{"compound": "NiS2O6F2", "space_group": "P-3", "method": "r2SCAN+U+rVV10", "bulk modulus B0 [GPa]": 26}
{"compound": "MnRh₃", "space_group": "#221", "method": "r2SCAN", "bulk modulus B0 [GPa]": 219}